PBEsol at r2SCAN's lattice predicts that C on O's site next to interstitial H in monoclinic ZrO2 (space group P21/c) (charge +3, at a 3-fold site of O, C1 symmetry, local vibrational mode: the 2nd highest of 5, a bend or wag of H across its bond to C) has a wave number within the harmonic approximation of 1359 cm^-1. ωB97M-V//ωB97X-D3(BJ) predicts that gaseous In(NHMe) (name: (methylamido)indium) has a N 2p AO contribution to the ionized MO (vertical ionization) of 79 %, a H 1s AO contribution to the ionized MO (vertical ionization) of 10 %, an In 5p AO contribution to the ionized MO (vertical ionization) of 7 % and an rms radius of the hole orbital for vertical ionization of 1.4 Å. r2SCAN ΔSCF on r2SCAN+rVV10 geometries predicts that an N atom (bonded to N, and to Si and Ni of the surface) of intact adsorbed N2O on clean (010)-oriented NiSi surface (Pnma convention, b shorter than a and c) (adsorbed at a surface density of 0.89 × 10¹⁴ per cm²) (remark: its lab check passed, but had no case like this; the thin slab distorts; the surface is metastable, as it has a lower form; at best metastable, as a reacted form is lower; a bond of the surface opens) has a BE(N 1s) relative to the Fermi edge with single-line experimental calibration of 397.73 eV. r2SCAN predicts that RuAl (CsCl structure) Σ3 (111)[11̄0] STGB containing Ru substituted for Al (solute concentration per unit boundary area: 3.24 nm⁻²) has a nearest-neighbour Ru–Ru spacing (minimum) of 2.64 Å, a min. Ru-Al interatomic distance, d_min of 3.06 Å, a net Bader charge of the Ru solute atom of -0.04 e and a segregation-induced normal expansion of the grain boundary, relative to the undecorated boundary of 0.10 Å. scalar-relativistic MP2 gives an isolated pair of neutral Ga atoms (lowest electronic state found, relative to the separate atoms) (remark: not checked against measurements) a V(r = 0.7 Å) of 484.7 eV, a V(r = 0.8 Å) of 292.4 eV, a V(r = 0.9 Å) of 171.3 eV, a V(r = 1 Å) of 101.7 eV, a V(r = 1.1 Å) of 62.20 eV and a V(r = 1.2 Å) of 38.92 eV. PBEsol gives trigonal Al₃Cu₂ (space group P3̄m1) (remark: not checked against measurements) a resistivity–mean free path product for transport along a, constant-λ approximation of 12.6 ×10⁻¹⁶ Ω m², a ρ₀λ product along c (constant mean free path approximation) of 14.4 ×10⁻¹⁶ Ω m² and a directionally averaged resistivity–mean free path product, constant-λ approximation of 13.2 ×10⁻¹⁶ Ω m². r2SCAN gives substitutional Cl on the O site in amorphous In-Zn-O (In:Zn = 1:2) (charge +1, as a chloride ion, with Cl bonded to Zn at 2.30 Å, Zn at 2.48 Å, In at 2.51 Å, In at 2.85 Å) (remark: a learned potential made the glass) a highest harmonic vibrational frequency of the defect atoms (host fixed) of 284 cm^-1 and a Bader charge on that Cl atom of -0.63 e. transition-state theory on r2SCAN+rVV10 gives Mo(CO)6 adsorbed on a full inhibitor layer of aniline (bound by aniline → C6H6N* + ½ H2; 2.0 per nm²), less one molecule per cell, on clean W(110) surface (1.48 nm² slab cell, gas phase at 10 Pa) (remark: not checked against measurements; the adsorbed molecule has taken so much charge that it has all but reacted; with estimated vibrations) a log10 of the fractional coverage of physisorbed or chemisorbed intact molecules in equilibrium with the gas at 250 °C, not counting reactions of 0.0. transition-state theory on HSE06-D3(BJ)//r2SCAN+rVV10 gives tetrakis(tert-butoxo)hafnium adsorbed on a full inhibitor layer of trimethoxy(propyl)silane (bound by Si(nPr)(OMe)3 + H* → SiC5H13O2* + CH4O; 2.8 per nm²), less one molecule per cell, on amorphous SiO2 with 4.1 OH per nm² (1.45 nm² cell, gas at 10 Pa) (remark: not checked against measurements; crowded by its periodic images; one patch of a glass that a learned potential made; the slab has a lower form; with estimated vibrations) a log10 of the fractional coverage of physisorbed or chemisorbed intact molecules in equilibrium with the gas at 250 °C, not counting reactions of -8.1. r2SCAN+rVV10 predicts that a 3-layer stack of BN in Ab Bc Ab stacking (registry given bottom first, anions in caps) (remark: not checked against measurements) has a VBM energy at K with the top-side vacuum level set to zero of -6.085 eV, a fraction of the VBM state localized on layer 1 from the bottom of 50 %, a fraction of the VBM state localized on layer 2 from the bottom of 0.00 %, a fraction of the VBM state localized on layer 3 from the bottom of 50 %, a conduction band minimum at M relative to the top vacuum level of -1.108 eV and a layer-resolved CBM weight (layer 1, numbered bottom to top) of 17 %. optB88-vdW//rev-vdW-DF2 predicts that COOH* → CO* + OH* on Mo(111) (remark: not checked against measurements) has a reaction energy relative to isolated adsorbed species, without coadsorbate interactions of -1.01 eV. RPBE gives an interstitial Co atom (Coᵢ) in trigonal Al₃Ni₂ (space group P3̄m1) (remark: it's magnetic in only some functionals) a m_loc(Co defect), sign relative to the total moment of the cell of 0.00 Bohr magnetons. r2SCAN predicts that a molecule of N₂ occupying an interstice in an amorphous oxide of Ga and Zn in the atomic ratio 1:5 (site: beside a void, form at q = 0: N₂ molecule, metal bonds: Zn at 2.44 Å on the first N, none on the second N, EC − EF = 0 eV, reference: N₂(g)) (remark: a learned potential made the glass; not checked against measurements; without dispersion; one site in one model) has an energy of formation for charge state 0 of 0.69 eV. r2SCAN predicts that monoclinic Hf₀.₅Zr₀.₅O₂ (P21/c) alloyed with Y and Nb at 12.5% and 12.5% of the metal sites, respectively (unstressed, disorder represented by a single Hf₁₂Zr₁₂Y₄Nb₄O₆₄ quasirandom cell) has an orientationally averaged static dielectric constant, clamped cell of 20.5, a smallest principal component of the clamped static dielectric tensor of 16.6, an intermediate principal value of the clamped static dielectric tensor of 21.4 and a maximum principal static dielectric constant, strain-clamped of 23.6. transition-state theory on HSE06-D3(BJ)//r2SCAN+rVV10 gives the reaction Mo(CO)6 → Mo(CO)5* + CO at a full inhibitor layer of hexanethiol (bound by HexSH + OH* → C6H13S* + H2O; 4.5 per nm²), less one molecule per cell, on OH-terminated amorphous Al₂O₃ (7.2 OH nm⁻²) (1.11 nm² slab cell, gas phase at 10 Pa) (remark: not checked against measurements; from a constrained structure, not a true saddle; one patch of a glass that a learned potential made; the slab has a lower form; with estimated vibrations) a log10 k_fwd (k_fwd in s⁻¹, adsorbed reactant) at 250 °C of -13.7. RPBE + defect scattering theory predicts that interstitial F in Al (space group Fm-3m) has a residual resistivity per atomic percent in the dilute limit of 2.53 μΩ cm per at.%. r2SCAN+rVV10 predicts that N_S in free-standing monolayer 1T-HfS₂ (remark: depends on the cell's size; such values missed their lab check) has a charge-state transition level (1+/0) referenced to the VBM of -0.71 eV, a donor ionization energy (1+/0) of 2.33 eV and a vacuum-aligned ε(+1/0) of -7.42 eV. r2SCAN+rVV10 predicts that ZrO₂, tetragonal, S.G. P42/nmc, 6.25% of cation sites occupied by Ti (-1% biaxial strain relative to the polar phase's (111) plane, lowest-energy orientation for this phase, one Zr₃₀Ti₂O₆₄ SQS cell) has a density of 5.978 g/cm3 and an effective polar optical phonon frequency of 205 cm^-1. PBEsol + non-self-consistent spin-orbit coupling on rescaled r2SCAN geometries predicts that an unsupported 1.88-nm-thick nanosheet with (0001) faces, made of hexagonal NTa (space group P6̄m2) (13-atomic-layer slab, Ta termination on both surfaces, 300 K, current ∥ [112̄0]) (remark: not checked against measurements; functionals differ widely on its moments) has a ballistic conductance per unit width for a Fermi level shift of -0.2 eV of 10.2 G₀/nm, a ballistic conductance per unit width for a Fermi level shift of -0.1 eV of 9.39 G₀/nm, a ballistic conductance per unit width for a Fermi level shift of +0.1 eV of 6.89 G₀/nm and a ballistic conductance per unit width for a Fermi level shift of +0.2 eV of 5.68 G₀/nm. ωB97X-D3(BJ) gives the gas-phase reaction SiCl3(CH2CH2CH3) + SiH(NH2)3 → SiHCl2(CH2CH2CH3) + SiCl(NH2)3 (second reactant: a molecular model of a hydride on nitride; surface modeled: silicon nitride) a ΔrS(298 K, 1 bar) of 3.0 J/(mol K) and a change in zero-point energy on reaction of 0.7 kJ/mol. ωB97M-V without VV10//ωB97X-D3(BJ) predicts that gaseous W(CO)4(OH2) (name: aquatetracarbonyltungsten) has a net dipole moment of 8.86 D. transition-state theory on rev-vdW-DF2//r2SCAN+rVV10 (no better than guessing on published processes) gives the initial uptake of MoO2Cl2 after the inhibitor butanal (100 Pa; a layer with a one-molecule gap in each cell wherever it stays) on clean Mo(110) vs. amorphous TiO₂ with 4.1 OH/nm² (precursor pressure at the surface 10 Pa) (remark: this method missed its lab check on sticking probabilities; first steps on ideal surfaces, not a film's selectivity; one patch of a glass that a learned potential made; the limits are for a further step that takes 1 s or no time; this approach missed its lab check on selectivity; uptake on Mo(110) is rough; uptake on TiO2 is rough) a lower estimate of log10 of the relative uptake rate, Mo(110) vs. TiO₂, at T = 550 °C of -0.8 and an orders of magnitude by which uptake on Mo(110) is faster than on TiO₂ at 550 °C, upper limit of 1.1. r2SCAN+rVV10 predicts that AlN with 16.7% cation-site Y doping in the layered-hexagonal (h-BN-type) phase, layers held planar (+2% biaxial strain relative to the wurtzite phase's (0001) plane, one Al₄₀Y₈N₄₈ SQS cell) has an Al effective coordination number of 3.7, an average bond length of Al of 1.885 Å, an Y effective coordination number of 4.6, an average bond length of Y of 2.188 Å, a N effective coordination number of 3.5 and an average bond length of N of 1.904 Å. HSE06 gives interstitial N in Dy2O3 (space group Ia-3) (remark: a lower state may be missing; the host's gap may be too narrow; this method missed its lab check; 4f levels left out) a charge-state transition level (3+/2+) referenced to the VBM of 0.72 eV, a charge-state transition level (3+/2+) under the CBM of 4.75 eV, a charge-state transition level (2+/0) referenced to the VBM of 1.97 eV, a charge-state transition level (2+/0) under the CBM of 3.51 eV, an acceptor ionization energy (0/1-) of 2.95 eV and a charge-state transition level (0/1-) under the CBM of 2.53 eV.